MgIn2HfO6 [R-3] (on the lattice of MgLa2HfO6) was studied in r2SCAN0, where its calculated minimum direct band gap equals 4.503 eV. Within vdW-DF-cx, Au3SbO4 [P-43n] is found to have a N(E) within ~0.4 eV of E_F of 0.542 states/eV per atom. Within PET-OMat-S+D3(BJ) (machine-learned potential), tetragonal MgZn7Se8 [I-42m] is found to have an elastic stiffness c44 of 35.40 GPa, a ν_H of 0.315, an aggregate compressional wave velocity V_P of 4.344 km s⁻¹, a transverse wave speed c_T in a polycrystalline solid of 2.256 km s⁻¹ and a Debye temperature (elastic) of 264.1 K. Within PBEsol, monoclinic In3GaP3Sb [Cm] (-3% uniaxial strain along [010]) is found to have a mean atomic volume of 26 Å^3/atom. Na2H2Te [C2/c] was studied in HSE06 (remark: doubtful), where its electron effective mass equals 0.33 m_e. Within revPBE0, trigonal InAl5AsSb5 [P3m1] is found to have a calculated minimum direct band gap of 1.256 eV. trigonal TaNb2TiCo8 [P3m1] was studied in MACE-MPA-0 (machine-learned potential), where its K_0 equals 202 GPa. Measurements on SrS (phase not stated) at ambient pressure find a smallest direct gap of 4.83 eV (2 K, at X). B2 strontium sulfide (at 4.5 GPa) was studied in rSCAN, where its calculated minimum direct band gap equals 2.352 eV. Within r2SCAN-L, monoclinic YCuSTe [P21/c] (+2.25% shear strain between [010] and [100]) is found to have a calculated band gap of 0.7 eV. orthorhombic AlGaS2Te [Imm2] was studied in PET-MAD-S 1.6 (machine-learned potential), where its mean atomic volume equals 26 Å^3/atom. rhombohedral Rh4Sb4SeS3 [R3] (+3% biaxial strain in the (0001) plane) was studied in LDA (remark: doubtful), where its electron effective mass equals 0.34 m_e. orthorhombic Ni3Co3Ga2 [Pmmm] (+3.6% biaxial strain in the (001) plane, other dimensions held) was studied in HSE06 (remark: doubtful: it relaxed to a cell whose proportions differ from the given one's by over 8%), where its calculated band gap equals 0.0 eV. Within r²SCAN, monoclinic La8Pd2Se2S3O [C2/m] (at 1.5 GPa) is found to have a mean atomic volume of 25 Å^3/atom. Ba2HfZrF12 [C222] was studied in TPSS, where its calculated band gap equals 7.0 eV. monoclinic NiTaF6 [C2/m] was studied in LDA (remark: doubtful: it includes the strain energy of another functional's geometry), where its E_f equals -2.8 eV atom⁻¹. cubic MgZrCoIn [F-43m] was studied in HSE06, where its mean atomic volume equals 17 Å^3/atom.